First-principles data

wolframite-type magnesium molybdate (space group No. 13) by BLYP (remark: doubtful) -> hole mass (harmonic mean over directions) 3.173 m_e
NiAs-type aluminium arsenide by PET-OMat-S (machine-learned potential) -> lowest optical phonon at the zone centre (negative if imaginary) 140.0 cm⁻¹
MnZnSi (space group I4/mmm) by PBEsol+SOC -> density of states within about 0.2 eV of the Fermi level 0.643 states/eV per atom, largest spin moment on one atom 0.431 μB, largest orbital moment on one atom, in size 0.013 μB
CaPdAuP2 (space group No. 119) by DFT (LDA) -> volume 17.0 Å³/atom